Q: What does RPBE on rescaled r²SCAN geometries give for the O–O interstitial–interstitial complex in cubic Cu (copper) [Fm-3m, No. 225] (periodic simulation cell of 108 sites) (remark: not checked against measurements; only an order of magnitude, with no vibrational entropy)?
A: The log₁₀ K_pair at 100 °C (dilute-limit equilibrium ratio of pair concentration to the product of isolated-solute concentrations, all per host atom) is 4.5 and the log₁₀ K_pair at 400 °C (dilute-limit equilibrium ratio of pair concentration to the product of isolated-solute concentrations, all per host atom) is 2.8.